Task: estimate the LDA result for LiCsS (No. 129) (remark: doubtful).
Answer: m_e* 0.67 m₀

Q: What does r²SCAN give for Sr₂Ge (No. 225)?
A: The m_e* is 0.59 m₀.

Task: estimate the r²SCAN result for AlGeP (No. 156).
Answer: m_e* 0.35 m₀

Task: estimate the GGA-PBEsol result for Na₂FrAsTe₄ (No. 121) (remark: doubtful: the gap is so narrow that the bands may be inverted).
Answer: m_e* 0.52 m₀

Task: estimate the r²SCAN result for InScO₃ (No. 33).
Answer: m_e* 0.38 m₀

Task: estimate the r²SCAN result for SbGaSSe₂ (No. 160).
Answer: m_e* 0.21 m₀

Task: estimate the TASK result for C₂FNO (No. 2) (remark: doubtful).
Answer: m_e* 6.37 m₀

Q: What does TM give for CaS2 (Cmcm)?
A: The m_e* is 0.38 m₀.

Task: estimate the GGA-PBEsol result for Cs₂SiClBr₅ (No. 107).
Answer: m_e* 0.47 m₀

Task: estimate the HSE result for Al₇P₃As₄ (No. 160).
Answer: m_e* 0.32 m₀

Task: estimate the LDA result for BiCdCsBr₆ (No. 149).
Answer: m_e* 0.90 m₀

Q: What does HSE give for AgAuS₄ (No. 13)?
A: The m_e* is 0.31 m₀.

Q: What does LDA give for PbAg₂SrCl₆ (No. 148)?
A: The m_e* is 0.70 m₀.

Task: estimate the r2SCAN+D3(BJ)-ATM result for GaLaOS₂ (No. 29).
Answer: m_e* 1.43 m₀

Q: What does r²SCAN give for Cu₂SiSe₃ (No. 36)?
A: The m_e* is 0.13 m₀.

Task: estimate the TM result for AlB₄N₅ (No. 82).
Answer: m_e* 0.41 m₀